With r²SCAN, we obtain for a neutral Al vacancy defect (VAl) in B2 NiAl in Pm-3m (Al-rich limit) (remark: ends as Ni on Al's site beside a vacancy of Ni) a formation enthalpy of 2.24 eV.
With r2SCAN with spin–orbit coupling, we obtain for CoPd9Pt2 in P4/mmm a Pt orbital magnetic moment (spin quantization axis along c) of 0.138 μ_B and a mL(Pt) with spins along the a direction of 0.176 μ_B.
With r²SCAN, we obtain for Hf2PtAl3 in R-3m an electric field gradient (EFG) Vzz at hafnium nuclei of -4.50 ×10²¹ V/m², an absolute value of the nuclear quadrupole coupling constant of hafnium of 366 MHz, a maximum hafnium nuclear quadrupole resonance (NQR) frequency of 78.5 MHz, an electric field gradient (EFG) Vzz at platinum nuclei of 12.1 ×10²¹ V/m² and a Pt quadrupolar asymmetry parameter ηQ of 0.00.
Calculations on an a-Sc0.8Y0.2O1.5/InGaAs2 gate stack with r²SCAN (remark: a learned potential made the glass; this method failed its lab check) yield a gate dielectric density of 3.964 g cm⁻³ and an electronic contribution to the insulator's dielectric constant of 4.059.